Calculated properties

formula & case & method & remark & result \\
\hline
bare TiN(100) & etch step *NH + HF(g) → F (on 1 Ti) + *NH-H (HF splitting its H-F bond; once the site has reacted with 1 HF), 1.16 nm² cell & r2SCAN+rVV10 & not checked against measurements & adsorption energy before reaction (negative if bound) -1.23 eV; reaction energy (from the separated reactants to the product) -0.59 eV \\
pristine Ru(0001) & reaction HfI4 → HfI3* + I* at a full inhibitor layer of aniline (bound by aniline → C6H6N* + ½ H2; 1.9 per nm²), less one molecule per cell,, A = 1.57 nm² per cell & r2SCAN+rVV10 & other bonds change too & Bader charge of the reacting Ru atom at the transition state 0.00 e; Bader charge of the reacting Hf atom at the transition state 1.68 e; Bader charge of the reacting I atom at the transition state -0.37 e \\